Simulation summary

AuPd₄Sr₂Ge₃ (P-4m2) by DFT-r2SCAN → electric field gradient (EFG) Vzz at strontium nuclei 0.97 ×10²¹ V/m², asymmetry parameter η of the Sr EFG tensor 0.25, magnitude of CQ(Sr) 7.17 MHz, max. NQR freq. (Sr) 1.19 MHz
Zn2InGa5 (Immm) by DFT-r2SCAN → electric field gradient (EFG) Vzz at zinc nuclei -2.80 ×10²¹ V/m², asymmetry parameter η of the Zn EFG tensor 0.57, magnitude of CQ(Zn) 8.27 MHz, max. NQR freq. (Zn) 2.35 MHz, electric field gradient (EFG) Vzz at indium nuclei 4.83 ×10²¹ V/m², asymmetry parameter η of the In EFG tensor 0.18
UCoAs2 (P4/nmm) by DFT-r2SCAN → electric field gradient (EFG) Vzz at cobalt nuclei -0.17 ×10²¹ V/m², asymmetry parameter η of the Co EFG tensor 0.00, magnitude of CQ(Co) 1.75 MHz, max. NQR freq. (Co) 0.375 MHz
ordered SrMg₀.₅Zn₀.₅Pd (Ibam) by DFT-r2SCAN → electric field gradient (EFG) Vzz at zinc nuclei -0.71 ×10²¹ V/m², asymmetry parameter η of the Zn EFG tensor 0.19, magnitude of CQ(Zn) 2.09 MHz, max. NQR freq. (Zn) 0.623 MHz